DFT results

At the r2SCAN+rVV10 with independent particles and HSE06's gap, at 589 nm level, monoclinic WO8P2 in C2/m, monoclinic shows a Δn at 589 nm (for hν < direct Eg) of 0.107 and a refractive index at 589 nm (for photon energies below the direct gap) of 1.91.
At the r2SCAN with independent particles and HSE06's gap, at 589 nm level, triclinic Hg3Ge3Si5O17 in P1, triclinic shows a Δn at 589 nm (for hν < direct Eg) of 0.589 and a refractive index at 589 nm (for photon energies below the direct gap) of 2.01.
At the r2SCAN with independent particles and HSE06's gap, at 589 nm level, BaHgO2 in R-3m shows a Δn at 589 nm (for hν < direct Eg) of 0.331 and a refractive index at 589 nm (for photon energies below the direct gap) of 1.93.
According to r2SCAN with independent particles and HSE06's gap, at 589 nm, rhombohedral RbBrF6 in R-3m, rhombohedral has a Δn at 589 nm (for hν < direct Eg) of 0.015 and a refractive index at 589 nm (for photon energies below the direct gap) of 1.74.
According to r2SCAN with independent particles and HSE06's gap, at 589 nm, orthorhombic Zn2GeSe2S2 in Fmm2, orthorhombic has a Δn at 589 nm (for hν < direct Eg) of 0.059 and a refractive index at 589 nm (for photon energies below the direct gap) of 2.60.
According to r2SCAN+rVV10 with independent particles and HSE06's gap, at 589 nm, tetragonal ThBa2S6 in P4_2/nmc, tetragonal has a Δn at 589 nm (for hν < direct Eg) of 0.122 and a refractive index at 589 nm (for photon energies below the direct gap) of 2.44.
At the r2SCAN with independent particles and HSE06's gap, at 589 nm level, rhombohedral Ba3Si2O4Te3 in R3m, rhombohedral shows a Δn at 589 nm (for hν < direct Eg) of 0.125 and a refractive index at 589 nm (for photon energies below the direct gap) of 2.27.
At the r2SCAN+rVV10 with independent particles and HSE06's gap, at 589 nm level, 2H delafossite AlCuO2 shows a Δn at 589 nm (for hν < direct Eg) of 0.378 and a refractive index at 589 nm (for photon energies below the direct gap) of 2.26.